When a (010)-oriented film of Fe2P2O7 (about 12 Å thick, with Co for the outermost Fe) is calculated with GGA-PBEsol, the largest spin moment on one atom is 3.508 μB. We ran SOGGA11 on RbNa2Au3BiSb (space group R3m) and found that its transverse speed of sound in a polycrystal is 1.348 km/s and its elastic Debye temperature is 144.6 K. We ran HSE on the V_{N}^{×} defect (site 1 of 7) in orthorhombic InSc4Y2N7 (space group Imm2) (28-atom cell, from the pure elements) (remark: doubtful: it includes the strain energy of another functional's geometry) and found that its formation energy is 2.67 eV. We ran MACE-MPA-0 (machine-learned potential) on the (10-10) surface of HfAgZn (space group P-62m) (20.1 Å film) and found that its surface energy is 1.40 J/m2. When the Zn_{Au} defect in triclinic Cu3Au2Pt2 (space group P-1) (1 in 8) is calculated with BEEF-vdW, the density of states within about 0.4 eV of the Fermi level is 0.403 states/eV per atom. When orthorhombic GaIr8Nb2Y4Si5 (space group Cmm2) (far pair) is calculated with HSE, the density of states within about 0.4 eV of the Fermi level is 0.410 states/eV per atom. We ran HSE on Re substituting for Ti in TiS (space group P-6m2) (1 in 18) and found that its substitution energy is 4.26 eV. When a (001)-oriented surface of orthorhombic Al2AuZr (space group Cmcm) (13.4 Å film) is calculated with r2SCAN+SOC, the work function is 4.28 eV. We ran MACE-MPA-0 (machine-learned potential) on Ba2SrLa4O9 (space group R3) and found that its formation energy is -3.21 eV/atom. When the (11-20) surface of Mg2Cd2Se3Te (space group R3m) (4.3 Å film) is calculated with GGA-PBEsol, the surface energy is 0.32 J/m2. When Ta2CrFe3 (space group R-3m) is calculated with PBEsol+DMFT, the largest lasting moment of a d shell in the paramagnet is 0.451 μB, the largest instantaneous moment of a d shell is 1.973 μB and the mass enhancement of the quasiparticles is 1.432. We ran LDA on a free-standing 2D crystal of trigonal Cr2MnO8 (space group P-3) (1 layer) and found that its magnetic moment is 0.27 μB/atom.